Simulation summary

## CdGe₄Ni₃O₈ (Pm)
PBEsol results
remark: not the ground state
density of states N(E) averaged over approximately E_F ± 0.4 eV: 0.365 states/eV per atom
DOS spin polarization near E_F: -63.78 %
maximum local spin moment: 1.542 μ_B

## GdRhSb₂ (P4/nmm)
PBE+U results
maximum local spin moment: 6.930 μ_B

## AlB₅P₆ (P6̄2m)
PBE+D3(BJ) results
remark: doubtful
effective mass of electrons: 0.29 m0

## Au₅Cu₃Sn₈ (P2/m), uniaxial [001] strain of +2%
PBE results
density of states N(E) averaged over approximately E_F ± 0.4 eV: 0.353 states/eV per atom

## AgCu₂Ge (Pm), uniaxial [010] strain of -1.5%
r2SCAN results
V/N: 14.2 Å³ per atom

## MgScPtSi (P63mc), -4.5% uniaxial strain along [1-100], other dimensions held
r2SCAN results
density of states N(E) averaged over approximately E_F ± 0.2 eV: 0.379 states/eV per atom

## NbSe₂SnTe₂ (P6̄m2), at p = 3 GPa
PBEsol results
density of states N(E) averaged over approximately E_F ± 0.2 eV: 0.515 states/eV per atom

## B₂InN₄Y (Cm)
PBEsol results
V/N: 12.3 Å³ per atom

## Al₃Co (P4/mmm), uniaxial [100] strain of -1.2%
PBE results
cell parameter along the c axis: 7.508 Å
crystal density: 4.116 g/cc
⟨d_NN⟩: 2.535 Å
shortest Co–X distance (X in the first shell): 2.472 Å
longest center-to-vertex distance in the Co coordination polyhedron: 2.762 Å
average lateral strain: 0.333 %

## CoCuNiPt (Pmmm)
PBE results
density of states N(E) averaged over approximately E_F ± 0.2 eV: 1.265 states/eV per atom
average Fermi velocity: 2.362 10⁵ m/s
DOS spin polarization near E_F: -69.49 %
maximum local spin moment: 1.899 μ_B

## ClHg₂Sb (R3m)
PBE results
crystal density: 6.443 g/cc
⟨d_NN⟩: 2.816 Å
a: 4.804 Å
cell parameter along the c axis: 21.60 Å
Sb-site bond length averaged over the 4 nearest neighbours: 2.771 Å

## HfSe₂, two-dimensional (2D) nanosheet, +2.4% in-plane uniaxial strain perpendicular to the shortest lattice vector, other dimensions fixed
PBE results
ionization potential: 5.80 eV

## Zn4S3Se (P3m1)
PBE results
calculated VBM–CBM gap: 1.44 eV

## AsGa₄P₂Sb (P4̄2m)
GFN1-xTB (tight binding) results
lowest optical-branch frequency at the BZ center (negative for an imaginary mode): 59.05 1/cm

## AlO₄Ta (Cmmm), biaxial ε_∥ = -1%, (100) plane
PBEsol results
E(ε) − E(0): 4.032 meV/atom
mean in-plane stress σ_∥ (positive = tensile): -6.440 GPa

## MoNbS₃Se (P3m1), at p = 2 GPa
rev-vdW-DF2 results
V/N: 18.8 Å³ per atom

## AlInO₆Sc₂ (R3), at p = 2 GPa
PBEsol results
remark: without LO-TO splitting
ω_max(Γ): 654 1/cm

## CuFOSr (P4/nmm)
revPBE results
V/N: 14.4 Å³ per atom

## HfZrSi2O8 (I-4m2), +2.25% shear strain between [110] and [001]
PBE results
remark: doubtful: the result may have an error that comes from the set-up or the analysis
effective mass of electrons: 2.10 m0

## HfN₆V₄Zr (C2/m)
PBEsol results
density of states N(E) averaged over approximately E_F ± 0.4 eV: 0.567 states/eV per atom

## CuO2 (Fd-3m)
PBE results
remark: doubtful: the average over energy may be far from the value at the Fermi level itself, and can even change the other way
DOS spin polarization near E_F: 61.24 %

## NbAg (Cmmm), on the lattice of MoAg
PBEsol results
elastic Debye temperature θ_D: 302.7 K

## AlBN₂ (P3m1)
CHGNet 0.3.0 (machine-learned potential) results
lowest optical-branch frequency at the BZ center (negative for an imaginary mode): 176.1 1/cm

## scheelite-type GeO₄Zr
LDA results
calculated E_g^dir: 3.710 eV